Calculated properties

[rev-vdW-DF2//r2SCAN+rVV10] W(110) with a (2×1) array of threefold-coordinated O adatoms at a coverage of 0.5 ML, tetrakis(dimethylamido)hafnium adsorbed on a full inhibitor layer of aniline (bound by aniline → C6H6N* + ½ H2; 3.5 per nm²), 1.70 nm² supercell (remark: not checked against measurements): adsorption energy of the intact molecule, negative when bound = -0.53 eV
[optB88-vdW//r2SCAN+rVV10] methylated amorphous SiO2 with 2.8 × 10¹⁴ Si-CH3/cm² and 1.4 × 10¹⁴ OH/cm² (SiOCH model), bis(acetylacetonato)dicarbonylruthenium adsorbed on a full inhibitor layer of acetic acid (bound by AcOH + OH* → C2H3O2* + H2O; 0.7 per nm²), 1.45 nm² supercell (remark: not checked against measurements; crowded by its periodic images; one patch of a glass that a learned potential made; the slab may have a lower form): adsorption energy of the intact molecule, negative when bound = -1.29 eV
[r2SCAN+rVV10] bare Ir(111), tricarbonyl(trimethylenemethane)ruthenium adsorbed on a full inhibitor layer of aniline (bound by aniline → aniline*; 1.3 per nm²), less one molecule per cell,, 1.59 nm² cell (remark: not checked against measurements): adsorption energy of the intact molecule, negative when bound = -3.40 eV
[r2SCAN+rVV10] amorphous WO3 with 4.1 OH per nm² (a model of tungsten's native oxide), carrying the product of O-H* + Ru(cymene)(chd) → O-Ru(chd)(cymene·H)*, H2 adsorbed, 1.46 nm² cell (remark: not checked against measurements; one patch of a glass that a learned potential made): adsorption energy of the intact molecule, negative when bound = -0.06 eV